DFT results

formula	symmetry	method	calculated minimum direct band gap [eV]
CsTl2Bi3Te6	P-3m1	HSE06	0.86